glassy Se-Si-As-Te (31 at.% Si, 19 at.% As and 13 at.% Te, balance Se) by r2SCAN+rVV10 (remark: a learned potential made the glass) -> electronic dielectric constant ε_el 6.66, static dielectric constant κ 8.91
glassy ITO (Sn:In = 63:37) by r2SCAN+rVV10 (remark: a learned potential made the glass) -> electronic dielectric constant ε_el 4.38, static dielectric constant κ 16.5
glassy aluminum hafnium lanthanum oxide (Hf/(Al+Hf+La) = 0.36, La/(Al+Hf+La) = 0.17) by r2SCAN+rVV10 (remark: a learned potential made the glass) -> electronic dielectric constant ε_el 3.59, static dielectric constant κ 14.9
glassy silicon lithium oxide (Li/(Si+Li) = 0.28) by r2SCAN+rVV10 (remark: a learned potential made the glass) -> electronic dielectric constant ε_el 2.22, static dielectric constant κ 5.15
amorphous Hf90Al10 oxynitride with 50% N by r2SCAN+rVV10 (remark: a learned potential made the glass) -> electronic dielectric constant ε_el 5.84, static dielectric constant κ 25.1
glassy zinc gallium tin oxide (Ga/(Zn+Ga+Sn) = 0.3, Sn/(Zn+Ga+Sn) = 0.28) by r2SCAN+rVV10 (remark: a learned potential made the glass) -> electronic dielectric constant ε_el 4.01, static dielectric constant κ 13.3
amorphous Hf70La23Al7 oxynitride with 43% N by r2SCAN+rVV10 (remark: a learned potential made the glass) -> electronic dielectric constant ε_el 5.44, static dielectric constant κ 24.8
glassy Ti-Si-O (cation ratio Ti:Si = 64:36) by r2SCAN+rVV10 (remark: a learned potential made the glass) -> electronic dielectric constant ε_el 3.92, static dielectric constant κ 13.7
glassy In-Al-O (cation ratio In:Al = 67:33) by r2SCAN+rVV10 (remark: a learned potential made the glass) -> electronic dielectric constant ε_el 3.91, static dielectric constant κ 14.1
amorphous Sn51Ga30Hf19 oxide by r2SCAN+rVV10 (remark: a learned potential made the glass) -> electronic dielectric constant ε_el 4.10, static dielectric constant κ 14.4
amorphous Hf36Nb29Y29Si6 oxide by r2SCAN+rVV10 (remark: a learned potential made the glass) -> electronic dielectric constant ε_el 4.34, static dielectric constant κ 20.8
amorphous Zn66W18Mg9Ga7 oxide by r2SCAN+rVV10 (remark: a learned potential made the glass) -> electronic dielectric constant ε_el 3.86, static dielectric constant κ 13.1
amorphous Sn76Mg24 oxide by r2SCAN+rVV10 (remark: a learned potential made the glass) -> electronic dielectric constant ε_el 4.01, static dielectric constant κ 14.9
glassy germanium tantalum zirconium tellurium oxide (Ta/(Ge+Ta+Zr+Te) = 0.31, Zr/(Ge+Ta+Zr+Te) = 0.05, Te/(Ge+Ta+Zr+Te) = 0.05) by r2SCAN+rVV10 (remark: a learned potential made the glass) -> electronic dielectric constant ε_el 3.44, static dielectric constant κ 11.6
glassy boron silicon aluminum oxide (Si/(B+Si+Al) = 0.37, Al/(B+Si+Al) = 0.26) by r2SCAN+rVV10 (remark: a learned potential made the glass) -> electronic dielectric constant ε_el 2.22, static dielectric constant κ 4.23
glassy Se-Ge-Te (16 at.% Ge and 9 at.% Te, balance Se) by r2SCAN+rVV10 (remark: a learned potential made the glass) -> electronic dielectric constant ε_el 7.66, static dielectric constant κ 10.8
amorphous In50Sn50 oxide by r2SCAN+rVV10 (remark: a learned potential made the glass) -> electronic dielectric constant ε_el 4.44, static dielectric constant κ 16.0
glassy ITZO (Sn:Zn:In = 63:26:11) by r2SCAN+rVV10 (remark: a learned potential made the glass) -> electronic dielectric constant ε_el 4.34, static dielectric constant κ 15.6
glassy silicon boron magnesium oxide (B/(Si+B+Mg) = 0.22, Mg/(Si+B+Mg) = 0.1) by r2SCAN+rVV10 (remark: a learned potential made the glass; the cells have voids) -> electronic dielectric constant ε_el 2.21, static dielectric constant κ 4.25
glassy boron silicon oxide (Si/(B+Si) = 0.3) by r2SCAN+rVV10 (remark: a learned potential made the glass) -> electronic dielectric constant ε_el 2.15, static dielectric constant κ 3.48
glassy silicon calcium oxide (Si0.92Ca0.08O1.92) by r2SCAN+rVV10 (remark: a learned potential made the glass) -> electronic dielectric constant ε_el 2.26, static dielectric constant κ 4.77
glassy Te-Ge-Se (33 at.% Ge and 20 at.% Se, balance Te) by r2SCAN+rVV10 (remark: a learned potential made the glass) -> electronic dielectric constant ε_el 12.0, static dielectric constant κ 18.0
glassy Hf-Si-O (cation ratio Hf:Si = 75:25) by r2SCAN+rVV10 (remark: a learned potential made the glass) -> electronic dielectric constant ε_el 3.77, static dielectric constant κ 14.3
glassy aluminum silicon oxide (Si/(Al+Si) = 0.26) by r2SCAN+rVV10 (remark: a learned potential made the glass) -> electronic dielectric constant ε_el 2.62, static dielectric constant κ 7.43
glassy gallium tin zinc oxide (Sn/(Ga+Sn+Zn) = 0.44, Zn/(Ga+Sn+Zn) = 0.1) by r2SCAN+rVV10 (remark: a learned potential made the glass) -> electronic dielectric constant ε_el 4.05, static dielectric constant κ 14.1
glassy HZO (Zr:Hf = 64:36) by r2SCAN+rVV10 (remark: a learned potential made the glass) -> electronic dielectric constant ε_el 4.64, static dielectric constant κ 22.4
amorphous Hf62Si38 oxynitride with 37% N by r2SCAN+rVV10 (remark: a learned potential made the glass) -> electronic dielectric constant ε_el 4.44, static dielectric constant κ 16.0
glassy gallium silicon tungsten oxide (Si/(Ga+Si+W) = 0.28, W/(Ga+Si+W) = 0.2) by r2SCAN+rVV10 (remark: a learned potential made the glass; the cells have voids) -> electronic dielectric constant ε_el 2.86, static dielectric constant κ 7.63
glassy aluminum calcium oxide (Ca/(Al+Ca) = 0.43) by r2SCAN+rVV10 (remark: a learned potential made the glass) -> electronic dielectric constant ε_el 2.87, static dielectric constant κ 9.96
amorphous Si58C19H16O7 at 2.292 g/cm³ by r2SCAN+rVV10 (remark: a learned potential made the glass) -> electronic dielectric constant ε_el 9.68, static dielectric constant κ 12.5
glassy Te-Si-Sb (21 at.% Si and 15 at.% Sb, balance Te) by r2SCAN+rVV10 (remark: a learned potential made the glass) -> electronic dielectric constant ε_el 11.4, static dielectric constant κ 20.6
glassy tin indium silicon tungsten oxide (In/(Sn+In+Si+W) = 0.24, Si/(Sn+In+Si+W) = 0.12, W/(Sn+In+Si+W) = 0.08) by r2SCAN+rVV10 (remark: a learned potential made the glass) -> electronic dielectric constant ε_el 4.03, static dielectric constant κ 13.8